First-principles data

clean MgO(100) slab, reaction Mg* + AlCl3(g) → [1 Al in Mg's place, with 1 Cl adsorbed]* + MgCl2(g) at a top Mg atom (originally bonded to 5 O), 1.41 nm² cell | HSE06-D3(BJ)//r2SCAN+rVV10 (remark: not checked against measurements) | reaction energy of the conversion -0.68 eV
bare wurtzite ZnO(10-10), reaction Zn* + AlCl3(g) → [1 Al in Zn's place, with 1 Cl adsorbed]* + ZnCl2(g) at a top Zn atom (originally bonded to 3 O), 1.34 nm² cell | r2SCAN+rVV10 (remark: not checked against measurements) | reaction energy of the conversion -2.39 eV
clean a-HfO2, reaction Hf* + WF6(g) → [1 W in Hf's place, with 2 F adsorbed]* + HfF4(g) at a top Hf atom (originally bonded to 5 O), 1.19 nm² cell | HSE06-D3(BJ)//r2SCAN+rVV10 (remark: not checked against measurements; one patch of a glass that a learned potential made) | reaction energy of the conversion -3.08 eV
clean a-Al2O3, reaction Al* + TiF4(g) → [1 Ti in Al's place, with 1 F adsorbed]* + AlF3(g) at a top Al atom (originally bonded to 3 O), 1.11 nm² cell | ωB97M-V//r2SCAN+rVV10 (remark: not checked against measurements; one patch of a glass that a learned potential made) | reaction energy of the conversion -0.66 eV